DFT results

Sr3Sn2O7 (Cmcm), C substituting for O (site 1 of 4), 1 in 14 / HISS / calculated largest Eg near the Fermi energy: 3.159 eV / calculated energy of the lowest unoccupied state relative to the highest occupied state: 3.159 eV / net magnetic moment of the simulation cell (spin only): 2 Bohr magnetons / maximum local spin moment: 1.270 Bohr magnetons
intermetallic BaMg6Ag2 (P4/mmm, No. 123) / r²SCAN+SOC (remark: doubtful: it includes the strain energy of another functional's geometry) / E_form: -0.1 eV/atom